DFT results

SrMgP2O7 (space group P21/c), electrons as charge carriers
functional: HSE06+SOC
S at carrier concentration 1e+18 cm⁻³ and T = 900 K: -542 μV K⁻¹
S at carrier concentration 1e+19 cm⁻³ and T = 900 K: -345 μV K⁻¹
S at carrier concentration 1e+20 cm⁻³ and T = 900 K: -161 μV K⁻¹

Y4C7 (space group P21/c), hole-type charge carriers
functional: HSE06+SOC
S at carrier concentration 1e+18 cm⁻³ and T = 900 K: -36 μV K⁻¹
S at carrier concentration 1e+19 cm⁻³ and T = 900 K: 150 μV K⁻¹
S at carrier concentration 1e+20 cm⁻³ and T = 900 K: 196 μV K⁻¹
S at carrier concentration 1e+21 cm⁻³ and T = 900 K: 90 μV K⁻¹

ZnIn2SnP4 (space group I-42m), hole-type charge carriers
functional: r2SCAN+SOC
S at carrier concentration 1e+18 cm⁻³ and T = 900 K: 678 μV K⁻¹
S at carrier concentration 1e+19 cm⁻³ and T = 900 K: 487 μV K⁻¹
S at carrier concentration 1e+20 cm⁻³ and T = 900 K: 293 μV K⁻¹
S at carrier concentration 1e+21 cm⁻³ and T = 900 K: 121 μV K⁻¹

ordered Hg0.5Zn0.5Se (space group P-4m2), electrons as charge carriers
functional: r2SCAN+SOC
remark: The undoped crystal's own electrons and holes change the coefficient by 10 μV/K or more up to 10¹⁸ per cm³ at 600 K and up to 10¹⁸ at 900 K, and the second set's often at heavier doping and lower temperature too. Those values hang on the gap, and on giving electrons and holes the same relaxation time. r2SCAN usually makes a gap too narrow. HSE06 gives these bands a gap of 0.79 eV
S at carrier concentration 1e+18 cm⁻³ and T = 900 K: -171 μV K⁻¹
S at carrier concentration 1e+19 cm⁻³ and T = 900 K: -127 μV K⁻¹